Calculated properties

| formula | functional | remark | result | experiment |
|---|---|---|---|---|
| sodium chloride (110) grown on phosphorus(010) | r2SCAN+rVV10 with HSE06 band edges | - | VBM of NaCl relative to P -3.00 eV; CBM of NaCl relative to P 3.29 eV | - |
| indium on gallium phosphide (110) | r2SCAN with HSE06 band edges | this method failed a lab check: a barrier's change between two contacts on one III–V crystal; this method failed a lab check: a barrier's change between two nitrides or other such compounds on Si or Ge | n-type Schottky barrier height 1.59 eV; p-type Schottky barrier height 0.642 eV | In on GaP: Schottky barrier for holes 1.04 eV ((110) face, laterally homogeneous, image-force corrected, I/V) |